Computed values

When tetragonal CoNi$_{9}$Ge$_{2}$ [P4/mmm] is calculated with DFT-r2SCAN, the magnetisation is 0.47 T and the spin polarisation at Fermi level is -67 %.
We ran DFT-r2SCAN on Ti4Co3Ni [R-3m] and found that its magnetisation is 0.13 T and its spin polarisation at Fermi level is 49 %.